Computed values

r2SCAN meta-GGA predicts that AgMgSe2O6 (space group C2/m, no. 12) (+2.4% uniaxial strain along [100]) (remark: without LO-TO splitting) has a highest optical phonon frequency at Γ of 921 cm^-1. DFT (PBEsol) predicts that Sc2AgRbS4 (space group P-6m2, no. 187) (on the lattice of RbKSc2S4) (remark: without LO-TO splitting) has a highest optical phonon frequency at Γ of 345 cm^-1. HSE06 hybrid DFT gives ErNaSe2 (space group R-3m, no. 166) (remark: doubtful) a computed band gap Eg of 2.65 eV. DFT (PBEsol) gives CsCaBN2 (space group I-4m2) (remark: without LO-TO splitting) a highest optical phonon frequency at Γ of 1644 cm^-1. DFT-LDA predicts that Ca2PBr (space group R-3m, no. 166) has a lowest Γ-point phonon frequency excluding acoustic modes (imaginary reported as negative) of 87.97 cm^-1. HSE06 hybrid DFT predicts that SiSn (space group P63mc) (-1.5% biaxial strain in the (0001) plane, other dimensions held) has a computed band gap Eg of 0.95 eV. r2SCAN meta-GGA predicts that Sb4O7 (space group P-1, no. 2) (remark: doubtful) has a direction-averaged hole mass mh (harmonic mean) of 1.782 mₑ. r2SCAN meta-GGA gives ZnTe (-1.2% uniaxial strain along [001]) a D_calc of 5.632 g/cm³, a mean NN distance of 2.644 angstrom, a minimum first-shell distance around Te of 2.644 angstrom, a largest Te–ligand distance in the first coordination shell of 2.644 angstrom and a ⟨ε⊥⟩ of 0.433 %. In the lab, unstrained ZnTe (F-43m) shows a density of 5.6 g/cm³.